In-substituted polar orthorhombic ZrO2 with In on 6.25% of cation sites and 1.56% of the O sites vacant to compensate it, (111) film at 0% biaxial strain, one quasi-random Zr30In2O63 cell, uniform polarization reversal through the tetragonal structure by PBEsol (remark: not checked against measurements) => polarization reversal barrier 29.4 meV per formula unit, energy offset of the reversed-polarization state from the starting state, without dopant migration 1.1 meV per formula unit, P_s = ΔP/2 along the c axis 50.2 μC/cm²
wurtzite Al0.75Sc0.25N with Si on 6.25% of the cation sites and compensating vacancies on 2.08% of the cation sites, (0001) film at -2% biaxial strain, one quasi-random Al32Sc12Si3N48 cell, lowest unconstrained path found for polarization reversal in 48 formula units by LDA (remark: not checked against measurements) => polarization reversal barrier 74.1 meV per formula unit
o-ZrO2 (Pca2_1) anion-doped with S on 3.12% of the anion sublattice, stress-free, Zr32O62S2 cell, lowest unconstrained path found for polarization reversal in 32 formula units by HSE06 on r2SCAN+rVV10 geometries (remark: not checked against measurements) => polarization reversal barrier 34.9 meV per formula unit
polar orthorhombic (Pca21) Hf0.5Zr0.5O2 with Al on 6.25% of the cation sites and F on 3.12% of the anion sites, stress-free, one quasi-random Hf15Zr15Al2O62F2 cell, uniform polarization reversal through the tetragonal structure by r²SCAN (remark: not checked against measurements; the tetragonal structure is distorted) => polarization reversal barrier 56.6 meV per formula unit, energy offset of the reversed-polarization state from the starting state, without dopant migration 25.9 meV per formula unit, P_s = ΔP/2 along the c axis 45.1 μC/cm²
polar orthorhombic (Pca21) Hf0.5Zr0.5O2 with Zn on 3.12% of the cation sites and compensating vacancies on 1.56% of the O sites, (001) film at +2% biaxial strain, one quasi-random Zr16Hf15ZnO63 cell, uniform polarization reversal with the polar and spacer layers swapping roles by LDA (remark: not checked against measurements) => polarization reversal barrier 23.9 meV per formula unit, energy offset of the reversed-polarization state from the starting state, without dopant migration 12.8 meV per formula unit, P_s = ΔP/2 along the c axis 46.7 μC/cm²
Pca2₁ ZrO2 with Sr on 6.25% and Nb on 12.5% of the cation sites, stress-free, one quasi-random Zr26Nb4Sr2O64 cell, uniform polarization reversal with the polar and spacer layers swapping roles by r²SCAN (remark: not checked against measurements; the band's highest image may be no saddle) => polarization reversal barrier 24.3 meV per formula unit
Y-substituted polar orthorhombic HfO2 with Y on 6.25% of cation sites and 1.56% of the O sites vacant to compensate it, (111) film at -1% biaxial strain, one quasi-random Hf30Y2O63 cell, lowest unconstrained path found for polarization reversal in 32 formula units by r²SCAN (remark: not checked against measurements) => polarization reversal barrier 35.2 meV per formula unit
polar orthorhombic ZrO2 (S.G. 29, Pca21), 3.12% O site vacancies, uncompensated, (111) film at -2% biaxial strain, Zr32O62 cell, uniform polarization reversal with oxygen crossing the cation planes, through Pbcm by LDA (remark: not checked against measurements) => polarization reversal barrier 87.1 meV per formula unit, energy offset of the reversed-polarization state from the starting state, without dopant migration -0.4 meV per formula unit, P_s = ΔP/2 along the c axis 60.9 μC/cm²
lutetium-doped wurtzite GaN (33.3% of cation sites), (0001) film at -2% biaxial strain, one quasi-random Ga32Lu16N48 cell, uniform polarization reversal through the layered hexagonal structure by PBEsol (remark: not checked against measurements) => polarization reversal barrier 424.0 meV per formula unit, energy offset of the reversed-polarization state from the starting state, without dopant migration 1.9 meV per formula unit, P_s = ΔP/2 along the c axis 121.6 μC/cm²
wurtzite Al0.75Sc0.25N with P on 2.08% of the anion sites, stress-free, one quasi-random Al36Sc12PN47 cell, uniform polarization reversal through the layered hexagonal structure by r2SCAN+rVV10 (remark: not checked against measurements) => polarization reversal barrier 153.5 meV per formula unit, energy offset of the reversed-polarization state from the starting state, without dopant migration 14.2 meV per formula unit, P_s = ΔP/2 along the c axis 113.3 μC/cm²
Sc-substituted polar orthorhombic HfO2 with Sc on 6.25% of cation sites and 1.56% of the O sites vacant to compensate it, (001) film at +1% biaxial strain, one quasi-random Hf30Sc2O63 cell, uniform polarization reversal through the tetragonal structure by LDA (remark: not checked against measurements; the tetragonal structure is distorted) => polarization reversal barrier 66.3 meV per formula unit, energy offset of the reversed-polarization state from the starting state, without dopant migration 5.3 meV per formula unit, P_s = ΔP/2 along the c axis 50.3 μC/cm²
Na/Al co-substituted wurtzite ZnO with cation-site fractions of 8.33% Na and 8.33% Al, stress-free, one quasi-random Zn40Na4Al4O48 cell, uniform polarization reversal through the layered hexagonal structure by r²SCAN (remark: not checked against measurements) => polarization reversal barrier 78.8 meV per formula unit, energy offset of the reversed-polarization state from the starting state, without dopant migration 3.0 meV per formula unit, P_s = ΔP/2 along the c axis 83.7 μC/cm²
wurtzite AlN with Y on 33.3% of the cation sites, (0001) film at +2% biaxial strain, one quasi-random Al32Y16N48 cell, lowest unconstrained path found for polarization reversal in 48 formula units by LDA (remark: not checked against measurements) => polarization reversal barrier 39.0 meV per formula unit
Ba-substituted polar orthorhombic ZrO2 with Ba on 6.25% of cation sites and 3.12% of the O sites vacant to compensate it, (111) film at -2% biaxial strain, one quasi-random Zr30Ba2O62 cell, lowest unconstrained path found for polarization reversal in 32 formula units by LDA (remark: not checked against measurements; the path passes a structure below both polar states) => polarization reversal barrier 19.1 meV per formula unit
Zn/Hf co-substituted wurtzite Al0.67Sc0.33N with cation-site fractions of 4.17% Zn and 4.17% Hf, stress-free, one quasi-random Al28Sc16Hf2Zn2N48 cell, lowest unconstrained path found for polarization reversal in 48 formula units by r²SCAN (remark: not checked against measurements) => polarization reversal barrier 64.3 meV per formula unit
Pca2₁ HfO2 with Y on 6.25% and Nb on 6.25% of the cation sites, (001) film at 0% biaxial strain, one quasi-random Hf28Y2Nb2O64 cell, lowest unconstrained path found for polarization reversal in 32 formula units by PBEsol (remark: not checked against measurements) => polarization reversal barrier 37.8 meV per formula unit
wurtzite AlN with Ca on 16.7% of the cation sites and Si on 16.7% of the cation sites, (0001) film at +3% biaxial strain, one quasi-random Al32Ca8Si8N48 cell, uniform polarization reversal through the layered hexagonal structure by LDA (remark: not checked against measurements) => polarization reversal barrier 261.8 meV per formula unit, energy offset of the reversed-polarization state from the starting state, without dopant migration -5.5 meV per formula unit, P_s = ΔP/2 along the c axis 114.4 μC/cm²
polar orthorhombic (Pca21) HfO2 with Sc on 12.5% of the cation sites and compensating vacancies on 3.12% of the O sites, (111) film at +2% biaxial strain, one quasi-random Hf28Sc4O62 cell, uniform polarization reversal with oxygen crossing the cation planes, through Pbcm by LDA (remark: not checked against measurements) => polarization reversal barrier 161.4 meV per formula unit, energy offset of the reversed-polarization state from the starting state, without dopant migration 1.8 meV per formula unit, P_s = ΔP/2 along the c axis 67.3 μC/cm²
Ca/Zr co-substituted wurtzite AlN with cation-site fractions of 16.7% Ca and 16.7% Zr, (0001) film at -3% biaxial strain, one quasi-random Al32Ca8Zr8N48 cell, lowest unconstrained path found for polarization reversal in 48 formula units by PBEsol (remark: not checked against measurements) => polarization reversal barrier 39.7 meV per formula unit
Pca2₁ HfO2 with Ba on 3.12% and Mo on 3.12% of the cation sites, stress-free, one quasi-random Hf30BaMoO64 cell, uniform polarization reversal through the tetragonal structure by r2SCAN+rVV10 (remark: not checked against measurements) => polarization reversal barrier 54.2 meV per formula unit, energy offset of the reversed-polarization state from the starting state, without dopant migration -14.0 meV per formula unit, P_s = ΔP/2 along the c axis 52.4 μC/cm²
wurtzite AlN with Ga on 4.17% of the cation sites and Lu on 4.17% of the cation sites, stress-free, one quasi-random Al44Ga2Lu2N48 cell, lowest unconstrained path found for polarization reversal in 48 formula units by HSE06 on r2SCAN+rVV10 geometries (remark: not checked against measurements) => polarization reversal barrier 84.4 meV per formula unit
As-doped wurtzite GaN (4.17% anion substitution), stress-free, Ga48N46As2 cell, uniform polarization reversal through the layered hexagonal structure by r2SCAN+rVV10 (remark: not checked against measurements) => polarization reversal barrier 515.8 meV per formula unit, energy offset of the reversed-polarization state from the starting state, without dopant migration 0.0 meV per formula unit, P_s = ΔP/2 along the c axis 130.8 μC/cm²
o-HfO2 (Pca2_1) anion-doped with Se on 1.56% of the anion sublattice, stress-free, Hf32O63Se cell, uniform polarization reversal with oxygen crossing the cation planes, through Pbcm by r2SCAN+rVV10 (remark: not checked against measurements) => polarization reversal barrier 142.4 meV per formula unit, energy offset of the reversed-polarization state from the starting state, without dopant migration 0.1 meV per formula unit, P_s = ΔP/2 along the c axis 64.9 μC/cm²
Sr-substituted polar orthorhombic Hf0.5Zr0.5O2 with Sr on 6.25% of cation sites and 3.12% of the O sites vacant to compensate it, (111) film at 0% biaxial strain, one quasi-random Hf15Zr15Sr2O62 cell, uniform polarization reversal with oxygen crossing the cation planes, through Pbcm by r2SCAN+rVV10 (remark: not checked against measurements) => polarization reversal barrier 132.8 meV per formula unit, energy offset of the reversed-polarization state from the starting state, without dopant migration 0.6 meV per formula unit, P_s = ΔP/2 along the c axis 62.2 μC/cm², spontaneous polarization along the film normal 36.1 μC/cm²